DFT results

| compound | space group | system | method | result | observed |
|---|---|---|---|---|---|
| Ga3Al2PAs4 | Cm, No. 8 | - | PET-MAD-S 1.6 (machine-learned potential) | G_VRH 41.70 GPa; Hill-averaged Young's modulus 103.8 GPa; Poisson's ratio (Hill) 0.245; HV (empirical estimate) 6.297 GPa; longitudinal sound speed in the polycrystalline material 5.288 km s⁻¹; polycrystalline shear wave velocity 3.073 km s⁻¹ | - |
| NiHg4 | Im-3m | neutral N interstitial, 25-atom cell | HSE06 | density of states N(E) averaged over approximately EF ± 0.4 eV 0.256 states/eV per atom | - |
| NbWCo6 | Pmm2, No. 25 | - | PBEsol | lattice constant a 4.052 Å; b-axis lattice constant 5.081 Å; cell length c 4.439 Å; crystallographic density Dx 11.45 g/cc; mean nearest-neighbor separation 2.477 Å; average distance from Nb to its 12 nearest neighbors 2.552 Å | - |
| MgCu2GeSe4 | I-42m, No. 121 | neutral Cu_Mg, supercell size: 32 atoms | N12 | calculated max. energy gap near EF 0.232 eV; calculated energy of the lowest unoccupied state relative to the highest occupied state 0.000 eV | - |
| Zn2WMoN4 | P-6m2, No. 187 | (11-20) face, 5.8 Å slab | r2SCAN | γ_surf 2.64 J m-2 | - |
| Ga2Al4N3As3 | P3m1, No. 156 | neutral V_N (next to 4 Al), 36-atom supercell, referenced to the pure elements | PET-OMAD-S (machine-learned potential) | E_f 3.13 eV | - |
| hawleyite (CdS) | - | - | N12 | calculated max. energy gap near EF 1.374 eV; calculated energy of the lowest unoccupied state relative to the highest occupied state 1.374 eV | band gap = 2.42 eV (sphalerite, 298 K) |
| Sc8Ta | I4/mmm, No. 139 | - | SCAN+rVV10 | density of states N(E) averaged over approximately EF ± 0.4 eV 1.423 states/eV per atom | - |